Calculated properties

When a neutral gallium vacancy (VGa) in cubic Ta$_6$GaSb (Pm$\bar{3}$) (simulation box of 32 atoms) is calculated with HSE06, the density of states within about 0.4 eV of the Fermi level is 0.797 states/eV per atom.

When a vanadium dopant on a titanium site in tetragonal TiNbCo$_5$Al (P4/mmm) (1 out of 4) is calculated with MACE-MPA-0 (machine-learned potential), the substitution energy is 0.71 eV.

We ran HSE06 on the (110) surface of Ti2Ru (Cmcm) (8.9 Å film) and found that its calculated band gap is 0.00 eV.

We ran PBEsol on the (101) surface of Pt4NiAu (P4/mmm) (10.7 Å film) and found that its surface energy is 2.00 J/m².

We ran LDA on monoclinic CuAg$_4$Au$_3$Al (Cm) (remark: doubtful: it includes the strain energy of another functional's geometry) and found that its energy of mixing from Ag4Au4Al and Cu4Ag4Al in the Cm structure is -15.79 meV/atom.

We ran HSE06 on a neutral sulfur-on-tellurium antisite (STe) (site 2 of 5) in trigonal Cd$_5$ZnSTe$_5$ (P3m1) (simulation box of 36 atoms) and found that its calculated widest gap near the Fermi level is 1.027 eV and its calculated gap between filled and empty levels is 1.027 eV.

We ran PBEsol on the (101) surface of tetragonal PtIn$_2$ (I4/mcm) (slab thickness = 4.2 Å) and found that its density of states within about 0.2 eV of the Fermi level is 0.655 states/eV per atom.

We ran TASK on a neutral strontium vacancy (VSr) (site 2 of 2) in orthorhombic Sr$_3$GeSe$_4$ (Pmn2$_1$) (simulation box of 32 atoms) and found that its calculated widest gap near the Fermi level is 1.362 eV and its calculated gap between filled and empty levels is 1.362 eV.

When the (110) surface of monoclinic Ca$_3$Al$_2$Ge$_4$ (C2/m) (slab thickness = 11.5 Å) is calculated with HSE06, the calculated band gap is 0.00 eV.

We ran LAK on a neutral Se-on-Sn antisite (next to 4 S and 2 Se) in a sheet of Sn3S2Se4 (27-atom cell) and found that its electron affinity is 4.82 eV.

When a tellurium dopant on an arsenic site (TeAs) (next to 4 In) in rhombohedral In$_3$Ga$_2$As$_2$Sb$_3$ (R3m) (1 out of 8) is calculated with PBEsol (remark: doubtful), the substitution energy is 0.17 eV.

We ran HSE06 on Sb substituting for Sn in Ag6InSn (P-6m2) (1 in 6) and found that its substitution energy is 0.13 eV.

When a titanium dopant on a nickel site (TiNi) in L12 trinickel silicide (1 out of 24) is calculated with r2SCAN+rVV10, the substitution energy is 0.08 eV.

We ran PBEsol on the (100) surface of Ti2W2CN (I-4m2) (6.3 Å film) and found that its surface energy is 2.42 J/m².

We ran PBEsol on the (10$\bar{1}$0) surface of trigonal CdZn$_2$S$_3$ (P31m) (slab thickness = 5.8 Å) and found that its ionization potential is 6.00 eV.

We ran PET-OMat-S (machine-learned potential) on the (100) surface of orthorhombic Hf$_3$NiGe$_2$ (Pnma) (slab thickness = 5.3 Å) and found that its surface energy is 1.70 J/m².

When a neutral nitrogen vacancy (VN) (next to 3 Hf and 3 Y) in monoclinic Y$_2$Hf$_2$N$_3$ (C2/m) (simulation box of 35 atoms) is calculated with r²SCAN, the mean outward shift of the defect site's first shell of neighbours is 0.070 Å and the largest shift of a host atom is 0.102 Å.

When a copper dopant on a zirconium site (CuZr) in 1T-zirconium ditelluride (1 out of 9) is calculated with optB86b-vdW, the density of states within about 0.4 eV of the Fermi level is 0.400 states/eV per atom.

When an iron dopant on an aluminum site (FeAl) (site 1 of 3) in tetragonal Pd$_4$NiAl$_5$ (P4/mmm) (1 out of 20) is calculated with PBEsol, the density of states within about 0.4 eV of the Fermi level is 0.417 states/eV per atom, the spin polarisation near the Fermi level is -14.56 %, the net spin moment of the cell is 3.213 μB and the largest spin moment on one atom is 3.024 μB.

When a neutral scandium vacancy (VSc) (site 3 of 3) in monoclinic Y$_2$Sc$_3$InN$_6$ (C2) (vs. pure elements, 36 atoms/cell) is calculated with HSE06 (remark: doubtful: it includes the strain energy of another functional's geometry), the formation energy is 11.04 eV.

When a nickel dopant on an iron site (NiFe) in orthorhombic FeAl$_3$Si$_2$ (Pbcn) (1 out of 4) is calculated with r²SCAN (remark: doubtful), the substitution energy is 0.03 eV.

When the (101) surface of Ag2Cu (P4/nmm) (8.2 Å film) is calculated with PET-MAD-S 1.6 (machine-learned potential), the surface energy is 1.16 J/m².

We ran EAM (force field) on the (110) surface of tetragonal Pt$_2$PdCu$_3$ (P4/mmm) (slab thickness = 7.7 Å) and found that its surface energy is 2.17 J/m².

When Ni substituting for Ir in Fe3Ir (P4/mmm) (1 in 8) is calculated with PBEsol, the density of states within about 0.4 eV of the Fermi level is 0.901 states/eV per atom, the spin polarisation near the Fermi level is -7.95 %, the net spin moment of the cell is 68.82 μB and the largest spin moment on one atom is 2.695 μB.

We ran r²SCAN on the (11$\bar{2}$0) surface of trigonal Ni$_3$Au$_2$CuSn$_6$ (P$\bar{3}$1m) (slab thickness = 7.0 Å) and found that its mean distance to the nearest neighbour is 2.547 Å, its distance between the film's outermost nuclei is 5.606 Å and its shortest distance between two atoms is 2.524 Å.

When orthorhombic BaSrPt$_4$GeSb$_3$ (I2$_1$2$_1$2$_1$) is calculated with r²SCAN, the density of states within about 0.4 eV of the Fermi level is 0.455 states/eV per atom.

We ran LDA on monoclinic Mo$_4$S$_2$TeSe$_5$ (Pm) (remark: doubtful: it includes the strain energy of another functional's geometry) and found that its energy of mixing from Mo2STe3 and Mo2SSe3 in the Pmn21 structure is 8.508 meV/atom.

We ran LDA on tetragonal Np$_2$Rh$_2$In (P4/mbm) (remark: doubtful: it includes the strain energy of another functional's geometry) and found that its formation energy is -0.01 eV per atom.

When the (10$\bar{1}$0) surface of trigonal Na$_6$OTe$_2$ (P$\bar{3}$m1) (slab thickness = 17.6 Å) is calculated with PBEsol, the surface energy is 0.40 J/m².

We ran r²SCAN on the (11-20) surface of MgSc2O (R3m) (9.6 Å film) and found that its mean distance to the nearest neighbour is 2.375 Å, its distance between the film's outermost nuclei is 8.148 Å and its shortest distance between two atoms is 2.019 Å.

We ran PBEsol on tetragonal Mg$_3$Rh$_2$Cu (P4/mmm) and found that its formation energy is -0.32 eV per atom.

When the (010) surface of monoclinic HfGeN$_2$O (Cc) (slab thickness = 6.2 Å) is calculated with SG4 (remark: doubtful: the cells may differ in a second way, such as a distortion that only some of them made, so their differences needn't come from the stated change), the electron affinity is 3.47 eV.